corundum (alumina), Si<sub>Al</sub>–Ge<sub>Al</sub> center, charge state 0
functional: r²SCAN
remark: such values missed their lab check
average change in oxygen 1s binding energy from its perfect-crystal value for 3 atoms 1.5 Å from the defect center (initial-state approximation): 0.12 eV
average change in oxygen 1s binding energy from its perfect-crystal value for 3 atoms 2.8 Å from the defect center (initial-state approximation): -0.49 eV
average change in oxygen 1s binding energy from its perfect-crystal value for 3 atoms 2.9 Å from the defect center (initial-state approximation): 0.39 eV
average change in oxygen 1s binding energy from its perfect-crystal value for 2 atoms 4.6 Å from the defect center (initial-state approximation): -0.34 eV